Computed values

| Compound | Space group | System | expt. | Method | Result |
|---|---|---|---|---|---|
| O7 Sr1 Te2 Zn2 | R32 | - | - | DFT (r2SCAN) | crystallographic density D$_{x}$ 4.57 g/cm3; energy relative to the most stable decomposition products 102 meV/atom; cohesive energy of the solid 4.04 eV atom⁻¹ |
| Sc2SiSe5 | C2/m | - | - | r²SCAN+rVV10 | crystallographic density D$_{x}$ 4.36 g/cm3; energy relative to the most stable decomposition products 34 meV/atom; cohesive energy of the solid 4.73 eV atom⁻¹ |
| Ag3 O4 V1 | R-3 | - | - | DFT (r2SCAN) | crystallographic density D$_{x}$ 6.53 g/cm3; energy relative to the most stable decomposition products 64 meV/atom; cohesive energy of the solid 4.28 eV atom⁻¹ |
| downeyite (SeO$_{2}$) | - | - | density 4.15 g/cm³ (downeyite) | DFT (r2SCAN) | crystallographic density D$_{x}$ 4.05 g/cm3; cohesive energy of the solid 3.44 eV atom⁻¹ |
| Cl5 Ir1 Ni1 | P-3 | - | - | r²SCAN+U+rVV10 | crystallographic density D$_{x}$ 4.80 g/cm3; energy relative to the most stable decomposition products 2 meV/atom |
| Cu1 Lu3 O5 | P31m | - | - | DFT (r2SCAN) | crystallographic density D$_{x}$ 8.58 g/cm3; energy relative to the most stable decomposition products 94 meV/atom; cohesive energy of the solid 6.66 eV atom⁻¹ |
| Be2 N2 O1 Si1 | C2 | - | - | DFT (r2SCAN) | crystallographic density D$_{x}$ 3.18 g/cm3; energy relative to the most stable decomposition products 27 meV/atom; cohesive energy of the solid 6.01 eV atom⁻¹ |
| B3 Cr1 Ti1 | Cmcm | - | - | DFT (r2SCAN) | crystallographic density D$_{x}$ 5.14 g/cm3; energy relative to the most stable decomposition products 48 meV/atom; cohesive energy of the solid 6.14 eV atom⁻¹; density of states at the Fermi level 0.46 per eV per atom |
| Ba4CuN3 | C2/m | - | - | DFT (r2SCAN) | crystallographic density D$_{x}$ 5.30 g/cm3; energy relative to the most stable decomposition products 76 meV/atom; cohesive energy of the solid 3.80 eV atom⁻¹; density of states at the Fermi level 0.33 per eV per atom |
| Cu1 P1 Zn1 | F-43m | NSP calculation | - | r²SCAN+rVV10 | crystallographic density D$_{x}$ 6.02 g/cm3; cohesive energy of the solid 3.25 eV atom⁻¹ |
| Ca1 F1 Sb1 | Pmmn | NSP calculation | - | DFT (r2SCAN) | crystallographic density D$_{x}$ 4.48 g/cm3; cohesive energy of the solid 4.23 eV atom⁻¹; density of states at the Fermi level 0.153 per eV per atom |
| Co1 Ga1 Ni6 | P-6m2 | - | - | DFT-PBEsol | crystallographic density D$_{x}$ 9.34 g/cm3; energy relative to the most stable decomposition products 20 meV/atom; density of states at the Fermi level 1.17 per eV per atom |